Relaxed structures from a DFT study of the reaction SiH3CH3* → CH3* + SiH3* on Co/Si-terminated CoSi(100) precovered with 3.4 CO per nm²

They can include metastable forms and reference structures, such as a clean host or a free molecule. Learned potentials proposed many of the starting structures, and made any amorphous part.

A slab (C4Co48O4Si48), relaxed in rev-vdW-DF2 with the first 48 atoms held:
104
Lattice="12.4992 0 0 -3.1248 9.3744 0 0 0 25" pbc="T T F"
Co 0 2.219 6
Co 6.25 2.219 6
Co 3.125 5.344 6
Co 9.374 5.344 6
Co 0 8.469 6
Co 6.25 8.469 6
Si 0.983 0 6.055
Si 7.232 0 6.055
Si 4.107 3.125 6.055
Si 10.357 3.125 6.055
Si 0.983 6.25 6.055
Si 7.232 6.25 6.055
Si 4.687 0.58 6.874
Si 10.937 0.58 6.874
Co 2.468 1.562 6.929
Co 8.718 1.562 6.929
Si 1.562 3.704 6.874
Si 7.812 3.704 6.874
Co -0.657 4.687 6.929
Co 5.593 4.687 6.929
Si -1.562 6.829 6.874
Si 4.687 6.829 6.874
Co 2.468 7.812 6.929
Co 8.718 7.812 6.929
Co 4.687 2.468 8.21
Co 10.937 2.468 8.21
Co 1.562 5.593 8.21
Co 7.812 5.593 8.21
Co -1.562 8.718 8.21
Co 4.687 8.718 8.21
Si 0.58 1.562 8.264
Si 6.829 1.562 8.264
Si 3.704 4.687 8.264
Si 9.954 4.687 8.264
Si 0.58 7.812 8.264
Si 6.829 7.812 8.264
Co 5.344 0 9.139
Co 11.594 0 9.139
Si 3.125 0.983 9.084
Si 9.374 0.983 9.084
Co 2.219 3.125 9.139
Co 8.469 3.125 9.139
Si 0 4.107 9.084
Si 6.25 4.107 9.084
Co -0.906 6.25 9.139
Co 5.344 6.25 9.139
Si 3.125 7.232 9.084
Si 9.374 7.232 9.084
Co 0.014 2.225 10.429
Co 6.261 2.227 10.425
Co 3.135 5.346 10.424
Co 9.389 5.335 10.414
Co 0.011 8.461 10.418
Co 6.268 8.478 10.426
Si 7.237 0.013 10.491
Si 4.111 3.126 10.497
Si 10.361 3.131 10.498
Si 0.984 6.253 10.499
Si 7.237 6.252 10.483
Si -2.14 9.369 10.488
Si 4.699 0.569 11.302
Si 10.949 0.563 11.305
Co 2.485 1.529 11.301
Si 1.577 3.687 11.302
Si 7.83 3.695 11.295
Co 5.587 4.696 11.348
Si -1.553 6.817 11.302
Si 4.703 6.822 11.291
Co 2.46 7.819 11.34
Co 8.734 7.783 11.294
Co 8.711 1.567 11.358
Co -0.653 4.692 11.355
Co 4.734 2.451 12.622
Co 10.977 2.467 12.606
Co 1.618 5.591 12.616
Co 7.861 5.581 12.591
Co -1.519 8.707 12.611
Co 4.727 8.695 12.59
Si 0.604 1.524 12.857
Si 6.854 1.489 12.874
Si 3.735 4.632 12.876
Si 9.973 4.636 12.87
Si 0.593 7.759 12.873
Si 6.857 7.768 12.856
Si 3.189 0.919 13.432
Co 2.213 3.046 13.413
Si 6.332 4.02 13.431
Si 3.213 7.141 13.427
Si 9.432 7.18 13.434
Co 8.454 9.302 13.422
Si 9.474 0.894 13.47
Si 0.106 4.019 13.467
Co 8.478 3.014 13.562
Co -0.894 6.127 13.558
Co 5.378 6.131 13.559
Co 2.246 9.234 13.566
C 5.444 -0.001 15.314
C 8.604 3.148 15.308
C -0.825 6.241 15.308
C 5.494 6.281 15.302
O 5.578 6.4 16.448
O 5.502 0.11 16.462
O 8.697 3.264 16.454
O -0.774 6.337 16.458
